Calculated properties

Q: What does mBEEF give for the Pd2Au2Al (101) surface in I4/mmm (film 8.6 angstroms in thickness)?
A: The density of states within about 0.2 eV of the Fermi level is 0.333 states/eV per atom.

Task: estimate the r²SCAN+SOC result for a neutral gold vacancy defect (VAu) (12-fold site) in Au5AgGa in P4/mmm (vs. pure elements, 28 atoms/cell) (remark: doubtful: it includes the strain energy of another functional's geometry).
Answer: formation energy 0.69 eV